According to r2SCANh, CaHfPb2O6 [No. 99] has a calculated electronic band gap of 2.20 eV. According to vdW-DF-cx, CdSc2HfO6 [No. 187] has a calculated electronic band gap of 0.00 eV. According to r2SCAN+D3(BJ), C6H8N2O2Te [P21/c] has an electron effective mass m* of 1.40 m0. At the HSE06 level, In3Ga2P2As3 [No. 44] (biaxially strained by -2.4% in the (010) plane) shows a calculated electronic band gap of 1.06 eV.